Computed values

DFT (r2SCAN) run on orthorhombic TlAlNP (Pmc2₁) (remark: without LO-TO splitting) finished: highest-frequency Γ mode without LO–TO splitting = 753 cm-1
DFT (PBEsol) run on rhombohedral Pb₃MgGeTe₅ (R3m) (remark: without LO-TO splitting) finished: highest-frequency Γ mode without LO–TO splitting = 206 cm-1